Simulation summary

At the r²SCAN+rVV10 level, the reaction B-O + NH3 → B-NH2 + H-O of one molecule with one B-O bond in borophosphosilicate glass with three B and two P to 14 Si (modelled as Si28B6P4O75) (at one 1.35 Å bond picked as typical, with the attacked B bonded to 3 O, and the leaving O to 1 B and 1 Si at an angle of 149° to the bond) (remark: this method missed its lab check on reaction energies; the glass is a bond-switching model) shows a reaction energy relative to the gas-phase molecule and the pristine glass (negative = exothermic) of 0.14 eV.
At the ωB97M-V//ωB97X-D3(BJ) level, the gas-phase reaction FeI₂(CO)₂⁻ → FeI(CO)₂⁻ + I (remark: not checked against measurements; spin-contaminated) shows a dissociation energy D_0 of 2.94 eV.
At the PBEsol ΔSCF on r²SCAN+rVV10 geometries level, a C atom (in C5H9O2; bonded to 3 H and C; one of 3 alike) of reacted tBuCOOH (split into C5H9O2 (on Ti) and H (on Ti)) on clean TiN(100) slab (0.86 nm⁻² coverage) (remark: not checked against measurements; other products may be lower; the hole is probably overscreened in this small cell; a charge-transfer final state, so the main line may lie higher) shows a core-level C 1s binding-energy shift (relative to C bonded to 3 H and C in gaseous tBuCOOH, after adding the adsorbate-free surface's work function) of -1.92 eV.
According to r²SCAN molecular dynamics, one impact of a neutral 4 eV Xe atom on pristine Pt(111) (incident angle 45° (0° = normal), undeflected path 0.94 Å from one Pt and 1.90 Å from a second, both in the topmost layer, sample at 0 K) (remark: not checked against measurements; one trajectory, not a mean) has a final count N_broken of broken slab bonds of 0.00.
According to scalar-relativistic ωB97M-V, a single gas-phase pair of neutral Lu and Hf atoms (spin-polarized (unrestricted), lowest state found) (remark: unlike r2SCAN's) has a number of spin-up minus spin-down electrons with the atoms 0.45 Å apart of 3, a number of spin-up minus spin-down electrons with the atoms 1.6 Å apart of 1 and a number of spin-up minus spin-down electrons with the atoms 2.4 Å apart of 3.
At the PBEsol level, polar Pca2₁ Hf₀.₅Zr₀.₅O₂ containing Ba on 3.12% of cation sites together with compensating O-site vacancies on 1.56% of O sites ((001) layer strained biaxially by +3%, random alloy modelled by a single Zr₁₆Hf₁₅BaO₆₃ SQS, no domain walls, long axis as 1 and polarization direction as 3, fluorite taken as the nonpolar reference) (remark: not checked against measurements) shows a piezoelectric strain coefficient d33,f of a clamped thin film, normal to the film plane of -11.39 pm/V.
According to harmonic transition-state theory on r²SCAN+rVV10//rev-vdW-DF2, CHOH_ad → HCO_ad + H_ad on RhSi(011) (MnP-type, Si-terminated, axes b < a < c) (remark: the same calculation in rev-vdW-DF2 missed its lab check on barriers) has a log10 of the rate constant of the forward reaction in s⁻¹ at 200 °C of 9.3, a log10 of the rate constant of the forward reaction in s⁻¹ at 300 °C of 10.0, a log10 of the rate constant of the forward reaction in s⁻¹ at 400 °C of 10.5 and a log10 of the backward rate constant in site⁻¹ s⁻¹ at 300 °C and unit coverages of 5.6.
At the HSE06 level, F on O's site in amorphous In-Ga-Zn oxide (In:Ga:Zn = 5:1:6) (at an O site originally bonded to Zn at 2.02 Å, Zn at 2.03 Å, In at 2.17 Å, In at 2.19 Å) (remark: a learned potential made the glass; not checked against measurements; one site in one model) shows an energy of the oxygen vacancy filling reaction with half a molecule of F₂ (defect charge 0 unfilled and +1 filled, Fermi level at the conduction band minimum, negative if favoured) of -4.60 eV and an energy of the oxygen vacancy filling reaction with half a molecule of F₂ (defect charge +2 unfilled and +1 filled, Fermi level at the conduction band minimum, negative if favoured) of -4.07 eV.
According to scalar-relativistic MP2, a single gas-phase pair of neutral F and Rb atoms (collision treated classically, repulsive wall only, lowest state found, as a function of relative translational energy) (remark: not checked against measurements) has a σMT(E = 100 eV) of 2.76 Å², a σMT(E = 300 eV) of 1.66 Å², a σMT(E = 1000 eV) of 0.811 Å² and a σMT(E = 3000 eV) of 0.363 Å².
According to ωB97M-V//r²SCAN+rVV10, CF₂ on the bare MgO(100) surface (coverage 0.71 per nm², reacted: split into CO (with O from the surface, on Mg) and 2 × F (on Mg), 2 C-F bonds opened) (remark: not checked against measurements; other products may be lower) has an E_ads for reactive adsorption from the gas phase (negative if exothermic) of -3.80 eV.
According to LAK on r²SCAN geometries, an O atom (bonded to 4 In; 3.35 Å from the defect) at interstitial H (charge -1; as H on metal; nearest metals Zn at 1.8 Å, In at 1.8 Å, In at 2.6 Å, In at 3.2 Å and Ga at 3.3 Å) in amorphous InGaZnO4 (remark: such values missed their lab check; a learned potential made the glass; usually not the lowest form at this charge; includes a lasting rearrangement of the glass; the sign means little, as η is near 1) has a nuclear quadrupole coupling constant C_Q of ¹⁷O of 1.43 MHz.
According to ωB97M-V//ωB97X-D3(BJ), electron-impact ion-pair dissociation of gas-phase [GaF₃]2 into GaF₃⁺ and GaF₃⁻ (remark: not checked against measurements) has a thermochemical onset at 0 K of 13.72 eV.